compound & space group & case & theory & remark & result \\
\hline
bare ruthenium (0001) substrate & - & band of the antisymmetric C-H stretch of CH3 bonded to Al (2 modes per cell) at the reacting site after the step AlMe2(OiPr) → AlMe(OiPr)* + Me*, A$_{cell}$ = 1.0 nm² & r2SCAN+rVV10 & not checked against measurements; the product may have lower forms & surface-normal component of the infrared intensity per cell 1.8 km/mol \\
SiO$_2$(101) surface (α-cristobalite) bearing 4.9 OH/nm² as single silanols & - & reaction O-V(NMe2)3* → O-VH(NMe2)2* + MeN=CH2 (β-hydride elimination; following O-H* + V(NMe2)4 → O-V(NMe2)3* + HNMe2; the grafted V is bonded to one O of the surface), lateral cell area of 1.63 nm² & r2SCAN+rVV10 & the reference surface isn't in its lowest form & TS distance between the V and H atoms that become bonded 1.69 Å; R(C-H) in the transition-state geometry, bond broken 2.22 Å; R(V-N) in the transition-state geometry, bond broken 2.23 Å; lower bound on the imaginary mode frequency at the first-order saddle point 243 cm-1 \\
thermal ALD of Pt on Pt(111) from Pt(acac)2, then SiH(CH3)3 & - & doses: 10 Pa for 2 s then 100 Pa for 10 s, with 5 s purges, acac: acetylacetonate & a mean-field microkinetic model on rev-vdW-DF2 (worse than guessing on published processes) & this model missed its lab check; the model has no sink for the precursor's carbon, so any that stays limits growth; saturation is unsure, as dense layers rebuild the surface; no growth of Pt, with solid C favoured; that may be false, as this functional puts deposition too far uphill & net growth per cycle (GPC) of Pt at 100 °C 0.00 atoms/nm²; net growth per cycle (GPC) of Pt at 200 °C 0.00 atoms/nm²; net growth per cycle (GPC) of Pt at 300 °C 0.0074 atoms/nm²; net growth per cycle (GPC) of Pt at 400 °C 0.0092 atoms/nm² \\
thermal ALD of NiSi on Ni/Si-terminated NiSi(010) (axes b < a < c) from NiCl2, then Si2Cl6, then H2 & - & doses: 10 Pa for 2 s then 100 Pa for 10 s then 100 Pa for 10 s, with 5 s purges & a mean-field microkinetic model on RPBE//rev-vdW-DF2 (worse than guessing on published processes) & this model missed its lab check; growth may be false or begin too cold, as the functionals may put it too far downhill; growth from the precursor alone may be false; saturation is unsure, as dense layers rebuild the surface; no growth of NiSi; a gap in growth may be false, as a full layer can jam in the model & net growth per cycle (GPC) of Ni at 200 °C 0.031 atoms/nm²; net growth per cycle (GPC) of Si at 200 °C 0.00 atoms/nm² \\
H$_3$PO$_4$ attack on a Si(OSiH$_3$)(OH)$_2$-OSiH$_3$ cluster representing SiO$_2$ with Si–O bond rupture in aqueous medium & - & explicit solvation by 4 further H2O, 1 mol dm⁻³ etchant, by an associative mechanism & LC-ωPBE-D3(BJ)/SMD//B3LYP-D4 & this method missed its lab check & G(reactant complex) − G(separated reactants) at 25 °C 16.1 kJ mol⁻¹; Gibbs free energy of the first transition state (Si-O bond formation) relative to the separated reactants at 25 °C 53.6 kJ mol⁻¹; Gibbs free energy at 25 °C of adduct intermediate Int1 referenced to the infinitely separated reactants 48.0 kJ mol⁻¹; ΔG of the second intermediate vs. separated reactants (adduct, 25 °C) 64.5 kJ mol⁻¹; free energy of the product complex with respect to the isolated reactants at 25 °C 28.3 kJ mol⁻¹ \\
amorphous oxide of Ga and Zn in the atomic ratio 1:5 & - & Zn atom (bonded to 4 O at 1.96 to 2.01 Å), quenched structure 6, no defects & LAK on r2SCAN geometries & such values missed their lab check; a learned potential made the glass; the sign means little, as η is near 1 & ⁶⁷Zn NQCC (C_Q) -11.5 MHz \\
initially bare tetragonal SrTiO3(001), SrO-ended, after replacing 7.4 O per nm² by S & - & 1.21 nm² cell & RPBE//r2SCAN+rVV10 & a rebuilt layer, which a real surface needn't reach & ΔE$_{vac}$ vs. the unmodified surface (referenced to the potential deep in the slab) 2.81 eV \\
CuAu-I ordered As$_2$GaIn & - & sulfur–hydrogen complex (S$_{\mathrm{As}}$–H$_{\mathrm{i}}$), In and Ga in alternate (001) planes (the real alloy is mostly random), charge 0, Cs symmetry, atom: the defect's H, with 1 Ga as neighbours & r2SCAN & - & Einstein frequency along the stiffest axis (all other atoms fixed) 1691 cm-1; Einstein wavenumber along the intermediate principal axis (all other atoms fixed) 784 cm-1; Einstein wavenumber along the softest principal axis (all other atoms fixed) 694 cm-1 \\
yttrium-doped Hf$_{0.5}$Zr$_{0.5}$O$_2$, antipolar orthorhombic phase (Pbca), 12.5% of cation sites doped, 3.12% of oxygen sites vacant as compensation & - & in-plane lattice fixed to the polar phase's (001) plane at -2% biaxial strain, most stable orientation of this phase, one Hf$_{14}$Zr$_{14}$Y$_4$O$_{62}$ special quasirandom structure & HSE06 on r2SCAN+rVV10 geometries & not checked against measurements & total energy difference with respect to the Pca2_1 ferroelectric film -32.4 meV per formula unit \\
alpha-aluminum(III) oxide & R$\bar{3}$c, rhombohedral & zinc–vacancy complex (Zn$_{\mathrm{Al}}$–V$_{\mathrm{Al}}$), lowest-energy structure taken separately for each charge & DD-r2SCAN & the pair may not be bound; the supercell may bias an open shell's anisotropy; not checked against measurements & algebraically smallest eigenvalue of P$_{ij}$, the elastic dipole tensor, in the -3 charge state with E$_F$ at the valence-band edge (positive if the crystal expands) 8.6 eV; P$_2$ (principal elastic dipole components ordered P$_1$ ≤ P$_2$ ≤ P$_3$, positive = expansive), q = -3, E$_F$ = E$_{VBM}$ 25.4 eV; largest elastic dipole eigenvalue at charge -3, Fermi energy at the valence-band maximum (positive if the lattice expands) 28.8 eV \\
Si–Si oxidation by HO$_2$⁻(aq) in silicon modeled as the Si(SiH$_3$)F$_2$-SiH$_3$ cluster & - & 2 extra explicit H2O, [etchant] = 1 M, multistep oxidation pathway & ωB97M-V/C-PCM//B3LYP-D4 & this method missed its lab check & G(reactant complex) − G(separated reactants) at 25 °C 21.9 kJ mol⁻¹; free energy of the adduct intermediate relative to the isolated reactants at 25 °C -55.3 kJ mol⁻¹; second transition-state free energy at 25 °C for silicon–oxygen bond formation with hydrogen transfer and cleavage of the Si–Si and O–O bonds, referenced to infinitely separated reactants -25.2 kJ mol⁻¹; free energy of the product complex with respect to the isolated reactants at 25 °C -607.9 kJ mol⁻¹ \\
Si dangling bond (two C, one N back bonds) with the Si exchanged for As, near the nitrided SiO$_2$–4H-SiC(11$\bar{2}$0) interface & - & 0.7 Å from interface 2, 4H-SiC side & r2SCAN & one site in one model; not checked against measurements & passivation reaction energy (negative if exothermic) exchanging atoms with grey As and Si (Fermi level at mid-gap of 4H-SiC) 0.36 eV \\
amorphous multicomponent oxide with In, Ga and Zn cations in a mole ratio of 10:1:1 & - & In atom (bonded to 6 O; 3.87 Å from the defect) at an O vacancy with one H 3.6 Å away (charge -1; as H on metal; the missing O was bonded to 3 In and 1 Zn; the metals nearest to the vacant site are In at 1.7 Å, In at 2.0 Å, In at 2.3 Å, In at 3.5 Å and In at 3.9 Å) & r2SCAN & not checked against measurements; a learned potential made the glass; it may ionize in a larger cell; metals trap two of the electrons, and in HSE06 such forms are almost never as stable as charge +1; without the cell's charged background, about 0.2 eV higher per unit of positive charge; with the core hole its sign may differ & initial-state In 1s binding energy relative to the average for indium in the defect-free film 0.09 eV; initial-state indium 1s core-electron binding energy minus that of the same atom without the defect 0.13 eV \\
amorphous Si$_{52}$N$_{56}$H$_{16}$ (a model of Si-rich SiN:H at 13 at.% H concentration) & - & reaction Si-Si + HCl → Si-Cl + H-Si of one molecule with one Si-Si bond, at one 2.43 Å bond picked for a low transition state, with the attacked Si bonded to 1 H, 2 N and 1 Si, and the leaving Si to 3 N and 1 Si at angles of 91°, 98° and 145° to the bond & transition-state theory on r2SCAN+rVV10 & not checked against measurements; the glass is a bond-switching model; may be several orders of magnitude too high; no tunnelling or back reaction & log10 rate coefficient (s⁻¹, molecule already at the bond, 25 °C) -7.3; log10 of the rate in s⁻¹, normalized per bond, at the equilibrium gas loading for 1 bar and 25 °C -7.7 \\
aqueous conversion of [V(C3H2O4)(H2O)4]⁺ (octahedral, triplet, ligand bound by 2 carboxyl O) to [V(C3H3O4)(OH)(H2O)4]⁺ (octahedral, triplet, ligand bound by 1 carboxyl O, protonated at carboxyl O) & - & balanced by liquid water; ligand, in any protonation state: malonate & ωB97M-V/SMD//B3LYP-D4 with 12 explicit outer waters and a learned potential's vibrations & not checked against measurements; unsure by about 10 kJ/mol & ΔG° at 25 °C 16.0 kJ mol⁻¹ \\
Ga dangling bond with three N back-bonds plus an added O atom near the interface between Si$_3$N$_4$ and the polar faces of GaN & - & 0.6 Å from the Si$_3$N$_4$/Ga-face GaN(0001) interface (interface 1), on the GaN side & TASK & one site in one model; the glass itself may hold the carrier; a lower structure may be missing; the passivant also bonds to other atoms; the defect moves or rebonds away from this site; the same calculation in HSE06 missed its lab check & +1/-1 trap level above the GaN valence band edge 0.31 eV \\